Computed values

compound; space group; case; theory; remark; result; lab value
ordered GaP0.75As0.25; Amm2, orthorhombic; neutral Ga vacancy (VGa) (next to 4 P), 32-atom simulation cell; WC; doubtful: the moment doesn't fit the electron count, so bands are partly filled on this k-mesh; "computed largest energy gap near the Fermi level 1.076 eV; computed energy gap between occupied and unoccupied states 0.000 eV"; GaP0.75As0.25 (alloy, F-43m): band gap 2.12 eV (300 K, indirect, single-crystal epitaxial film, optical measurement)
L12-ordered CuAu3 (111) surface; -; slab thickness = 6.9 Å; PBE; -; E_vac − EF 5.23 eV; -
ordered In0.5Ga0.5 (110) surface; Pm-3m, cubic; slab thickness = 10.0 Å; PBEsol; -; computed bandgap 0.00 eV; -
PbSnSe3; P3m1, trigonal; -; r2SCAN+rVV10; -; computed bandgap 0.00 eV; -
KSbSe2 (001) surface; P2/c, monoclinic; slab thickness = 12.5 Å; PBE; -; electron affinity (EA) 3.67 eV; -
BaLa2HfO6; -; (001)-oriented slab, thickness t ≈ 9 Å (ordered-cell indices), Bi substitution at the outermost La sites; PBE; -; computed bandgap 2.81 eV; -
InGaAlAs3; -; (100)-oriented slab, t_film ≈ 8 Å, surface ∥ parent {100}_tet, Sb replacing the outermost As; r2SCAN+D3(BJ); -; ionization energy 4.53 eV; -
CsRbI2; R-3m; -; revPBE; -; electron band mass 0.35 m0; -
ZrTi3O8; C2/m; -; PBE; -; average distance from Ti to its 6 nearest neighbors 1.986 Å; -
MnCo; Pm-3m; (110) surface, 9.9 Å film; r2SCAN; -; "density of states N(E) averaged over approximately EF ± 0.2 eV 0.874 states/eV per atom; electron spin polarization in an energy window around EF 52.37 %; max. atomic spin moment ms 3.701 μ_B"; -
fcc ruthenium metal; -; neutral interstitial H atom (H(i)), 27-atom simulation cell; r2SCAN; -; largest displacement magnitude among host-lattice atoms 0.038 Å; -
HgZnTe2; R3m; (11-20) surface, 8.9 Å film; HSE06; -; computed bandgap 1.84 eV; -